Calculated properties

Sr2Sc2(B2O5)(BO3)2 (space group No. 2) by r²SCAN -> computed band gap 5.0 eV
cubic perovskite AgMgF3 (space group No. 221) by r²SCAN -> energy of formation -2.8 eV/atom
orthorhombic BaGe2 by HSE -> computed least direct gap 1.07 eV; vs experiment: band gap = 1.0 eV (orthorhombic)
CuCdF4 (space group No. 14) by the RPA on the spins' coupling (on r²SCAN+U's orbitals) (remark: too small to rank the orders) -> lead of parallel spins by the RPA 0.0 meV per magnetic atom
Ca2SeBr2 (space group P-3m1) by r²SCAN -> volume 31 Å³/atom
corundum-type Rh2O3 by derived from the RPA on formation and cohesion (on r²SCAN's orbitals) -> formation energy per O atom by the RPA -1.35 eV
MnFe2Al3 (space group No. 47) by r²SCAN -> volume 13 Å³/atom
Mg4VO5 (space group No. 12), u: 2.5, j: 0.52, bands: r2scan, kelvin: 600 by r²SCAN+DMFT on the frontier bands at 600 K with U = 2.5 eV and J = 0.52 eV -> instantaneous local moment along one axis by DMFT on the frontier bands 2.94 μB